optB86b-vdW on r2SCAN geometries predicts that Zr migration by the vacancy mechanism in Mo3Al [Pm-3n] (on Mo's site, paired with a vacancy of Mo) (remark: not checked against measurements) has a vacancy–solute binding energy, positive for attraction of 0.64 eV.